Computed values

- initially bare bixbyite-type In2O3(111) after O → 2 F exchange at 3.4 O sites per nm², surface unit cell of 1.78 nm²: r²SCAN+rVV10 (remark: a rebuilt layer, which a real surface needn't reach; from a provisional projection) average F–In ICOHP of added F bonded to 2 In -3.23 eV, mean ICOBI per F–In bond, added F with 2 In neighbors 0.32
- initially bare amorphous InGaZnO4, after adsorbing 1.7 HF per nm², 1.16 nm² cell: r²SCAN+rVV10 (remark: a rebuilt layer, which a real surface needn't reach; from a provisional projection; one patch of a glass that a learned potential made) mean F-In ICOHP (added F bonded to 1 Ga, 1 In and 1 Zn, with at least one of those over 0.6 Å above it) -2.85 eV, mean F-In bond order ICOBI (added F bonded to 1 Ga, 1 In and 1 Zn, with at least one of those over 0.6 Å above it) 0.27, mean F-Zn ICOHP (added F bonded to 1 Ga, 1 In and 1 Zn, with at least one of those over 0.6 Å above it) -0.77 eV, mean F-Zn bond order ICOBI (added F bonded to 1 Ga, 1 In and 1 Zn, with at least one of those over 0.6 Å above it) 0.08, mean F-Ga ICOHP (added F bonded to 1 Ga, 1 In and 1 Zn, with at least one of those over 0.6 Å above it) -2.90 eV, mean F-Ga bond order ICOBI (added F bonded to 1 Ga, 1 In and 1 Zn, with at least one of those over 0.6 Å above it) 0.26